Calculated properties

In5GaP4Sb2 (space group C222) by DFT (LDA) => formation energy from the elements -0.16 eV/atom
BaMgTe2 (space group Cmcm) by PBEsol+D3 (remark: doubtful: it includes the strain energy of another functional's geometry) => formation energy from the elements -1.24 eV/atom
Pb3Cd2S3Te2 (space group R3m) by DFT-HSE06 => formation energy from the elements -0.50 eV/atom
Sc3Ru2Pt (space group Cmmm) by DFT-r2SCAN => formation energy from the elements -0.92 eV/atom
AgBaIrH6 (space group F-43m) by DFT-r2SCAN => formation energy from the elements -0.37 eV/atom
Cs4Sr4AsPBi2 (space group I4mm) by AM05 (remark: doubtful: it includes the strain energy of another functional's geometry) => formation energy from the elements -0.70 eV/atom
TaPt6Sn (space group P4/mmm) by r2SCAN+rVV10 => formation energy from the elements -0.57 eV/atom
BaSr2Zn (space group I4/mmm) by BEEF-vdW => formation energy from the elements -0.13 eV/atom